Simulation summary

MnRh4In3 [P4/mmm]; r²SCAN; DOS(E_F): 0.19 per eV per atom
Tl2InPaSe4 [P2/m]; r2SCAN+rVV10; DOS(E_F): 0.40 per eV per atom
Y3N2S [P63/mmc]; r²SCAN; DOS(E_F): 0.19 per eV per atom
YFeGa2 [Cmmm]; r²SCAN; DOS(E_F): 0.46 per eV per atom
Ni7Ga [P-6m2]; r²SCAN; DOS(E_F): 1.33 per eV per atom
Ti2Mo4Ge3C3 [C2/c]; r²SCAN; DOS(E_F): 0.56 per eV per atom
Y2Ni2Ge [C2/c]; r²SCAN; DOS(E_F): 0.58 per eV per atom
Ti4C2As [Cmcm]; r²SCAN; DOS(E_F): 0.37 per eV per atom
ScMnPt2 [Pmmm]; r²SCAN; DOS(E_F): 0.33 per eV per atom
Ba2Sr6Ca3 [Immm]; r²SCAN; DOS(E_F): 0.90 per eV per atom
LaAl2Ge2 [P-3m1]; r²SCAN; DOS(E_F): 0.35 per eV per atom
Ba2MgZn7 [P-4m2]; r²SCAN; DOS(E_F): 0.77 per eV per atom
Na5V3Cl12 [P-62m]; r2SCAN+U; DOS(E_F): 0.32 per eV per atom
CrNi5As [P4/mmm]; r²SCAN; DOS(E_F): 0.97 per eV per atom
Ca2Au3ZnSn4 [P-4m2]; r²SCAN; DOS(E_F): 0.28 per eV per atom
Y6SbO12 [R-3]; r²SCAN; DOS(E_F): 0.43 per eV per atom